Calculated properties

| Compound | Space group | Method | Result | observed |
|---|---|---|---|---|
| ordered BaMg1.5Cd0.5 | #166 | r2SCAN meta-GGA | phonon-limited resistivity at 300 K 86.2 μΩ cm | - |
| AgAuS | #12 | r2SCAN meta-GGA | density 9.02 g/cm³; energy above competing phases -2 meV/atom; cohesive energy 3.22 eV/atom | AgAuS (petrovskaite): density = 9.44 g/cm³ (X-ray density) |